Computed values

Compound	Space group	Theory	Result
palladium(III) chloride	C2/c	r²SCAN	r2SCAN band gap without spin-orbit coupling 0.74 eV
ScPtSi$_3$	P2/m	r²SCAN	principal EFG component V$_{zz}$ at the Sc site 0.84 ×10²¹ V/m²; EFG asymmetry (Sc) 0.31; magnitude of C$_Q$(Sc) 4.44 MHz; highest ν$_{NQR}$(Sc) 0.943 MHz